According to SevenNet-l3i5 (machine-learned potential), ScInTe2H2 (Pmm2) (remark: doubtful: it relaxed to a cell whose proportions differ from the given one's by over 8%) has a lowest q = 0 optical phonon frequency ν_opt (minus sign if imaginary) of 22.29 1/cm.
At the PBE+rVV10L level, a 2D sheet of SnSSe (biaxial strain ε∥ = +1.6%) shows a lowest q = 0 optical phonon frequency ν_opt (minus sign if imaginary) of 129.3 1/cm.
At the PET-OMAD-S (machine-learned potential) level, AlBNP (R3m, No. 160) shows a lowest q = 0 optical phonon frequency ν_opt (minus sign if imaginary) of 186.8 1/cm.
According to PET-MAD-S 1.6 (machine-learned potential), Sc₃Ga₂AlN₆ (P3m1, No. 156) has a lowest q = 0 optical phonon frequency ν_opt (minus sign if imaginary) of 65.19 1/cm.
According to DFT-LDA, GeSi₃ (Pmn2₁, No. 31) ((001) biaxial strain, ε = +0.75%) has a lowest q = 0 optical phonon frequency ν_opt (minus sign if imaginary) of 100.3 1/cm.
According to SevenNet-l3i5 (machine-learned potential), PbSnGe₂ (R3m, No. 160) has a lowest q = 0 optical phonon frequency ν_opt (minus sign if imaginary) of 32.17 1/cm.
At the rigid-ion Morse (force field) level, Ba₄Zr₃SnO₁₂ (P4/mmm, No. 123) ((001) biaxial strain, ε = +2%) shows a lowest q = 0 optical phonon frequency ν_opt (minus sign if imaginary) of 62.36 1/cm.
At the DFT (PBEsol) level, RbAuSe (Cmcm, No. 63) ((100) biaxial strain, ε = +2.4%) shows a lowest q = 0 optical phonon frequency ν_opt (minus sign if imaginary) of 10.75 1/cm, an average ε∞ of 4.667 and a directionally averaged long-wavelength refractive index of 2.160.
According to GFN1-xTB (tight binding), CSi₃ (R3̄m, No. 166) has a lowest q = 0 optical phonon frequency ν_opt (minus sign if imaginary) of -248.0 1/cm.
According to MACE-MPA-0 (machine-learned potential), CaPbGe₂O₆ (P4/mmm, No. 123) has a lowest q = 0 optical phonon frequency ν_opt (minus sign if imaginary) of -104.7 1/cm.
At the PBEsol+D3(BJ) level, InGaAsSb (Pmm2, No. 25) shows a lowest q = 0 optical phonon frequency ν_opt (minus sign if imaginary) of 40.27 1/cm.
According to EAM (force field), B2 nickel monoaluminide (Pm3̄m, No. 221) (-1.6% [001] uniaxial strain) has a lowest q = 0 optical phonon frequency ν_opt (minus sign if imaginary) of 322.9 1/cm.
When unstrained BaCl2 (α, Pnma) is measured, the refractive index is 1.736. At the DFT (PBEsol) level, orthorhombic barium dichloride ((100) biaxial strain, ε = +0.75%) shows a lowest q = 0 optical phonon frequency ν_opt (minus sign if imaginary) of 30.78 1/cm, an average ε∞ of 3.363 and a directionally averaged long-wavelength refractive index of 1.834.
According to DFT (PBE), Ge3Si (C2/m) has a lowest q = 0 optical phonon frequency ν_opt (minus sign if imaginary) of 83.59 1/cm.
At the Vashishta (force field) level, indium monophosphide ((001) biaxial strain, ε = -4.5%) shows a lowest q = 0 optical phonon frequency ν_opt (minus sign if imaginary) of 330.5 1/cm.
At the rVV10 level, Mo₂S₂SeTe (P3m1, No. 156) shows a lowest q = 0 optical phonon frequency ν_opt (minus sign if imaginary) of 15.35 1/cm.
At the MACE-MPA-0 (machine-learned potential) level, Mn₂CoCuGe₂ (P6̄m2, No. 187) shows a lowest q = 0 optical phonon frequency ν_opt (minus sign if imaginary) of 33.18 1/cm.
At the PET-OMat-S (machine-learned potential) level, Ga₂AlP₃ (P3m1, No. 156) shows a lowest q = 0 optical phonon frequency ν_opt (minus sign if imaginary) of 73.33 1/cm.
At the PET-MAD-S 1.6 (machine-learned potential) level, a sheet of PbHgSe2 shows a lowest q = 0 optical phonon frequency ν_opt (minus sign if imaginary) of 11.86 1/cm.
According to DFT (PBEsol), gallium(III) antimonide ((110) biaxial strain, ε = +1.5%) has a lowest q = 0 optical phonon frequency ν_opt (minus sign if imaginary) of 217.1 1/cm.
According to optB88-vdW, rock-salt hafnium(III) nitride ((001) biaxial strain, ε = -1.2%) has a lowest q = 0 optical phonon frequency ν_opt (minus sign if imaginary) of 479.7 1/cm.
At the PET-OMat-S (machine-learned potential) level, YScGe (I4/mmm, No. 139) shows a lowest q = 0 optical phonon frequency ν_opt (minus sign if imaginary) of 94.36 1/cm.
According to GFN1-xTB (tight binding), Sn₂GeSi (R3m, No. 160) has a lowest q = 0 optical phonon frequency ν_opt (minus sign if imaginary) of 36.66 1/cm.
At the MACE-MPA-0 (machine-learned potential) level, ZrTi₂N₂O (I4mm, No. 107) shows a lowest q = 0 optical phonon frequency ν_opt (minus sign if imaginary) of 120.8 1/cm.